Ti$_{22}$Ta$_{2}$O$_{49}$ (space group Pmm2, no. 25) by r²SCAN+U => net magnetization 0.00 μB per atom
Cu$_{2}$Ti$_{3}$Ta$_{2}$O$_{13}$ (space group C2/c, no. 15) by r²SCAN+U => net magnetization 0.00 μB per atom
CdP2O6N2H6 (space group P3) by r²SCAN+D4 => net magnetization 0.00 μB per atom
Sr2CoScPO3 (space group P4/nmm) by DFT-r2SCAN (remark: the magnetic order is undecided) => net magnetization 0.08 μB per atom
BaIn$_{2}$O$_{4}$ (space group Fd-3m, no. 227) by DFT-r2SCAN => net magnetization 0.00 μB per atom
Nb$_{3}$V$_{2}$Ge$_{3}$C (space group P6$_{3}$/mcm, no. 193) by r²SCAN+rVV10 => net magnetization 0.00 μB per atom
FeCr$_{7}$N$_{16}$ (space group P-6m2, no. 187) by r²SCANh => net magnetization 0.08 μB per atom
In$_{8}$Ga$_{3}$AlAs$_{12}$ (space group I-4, no. 82) by HSEsol => net magnetization 0.00 μB per atom
GeS2 (space group I-42d) by DFT-r2SCAN => net magnetization 0.00 μB per atom
FePd (space group C2/m, no. 12) by DFT-r2SCAN => net magnetization 1.70 μB per atom [lab value: FePd (disordered fcc, Fm-3m): saturation moment per atom = 1.5 μB (298 K, atomically disordered)]
Hf$_{2}$Cd$_{2}$N (space group P-3m1, no. 164) by DFT (LDA) => net magnetization 0.00 μB per atom
CoThN (space group P42/mmc) by DFT-r2SCAN => net magnetization 0.00 μB per atom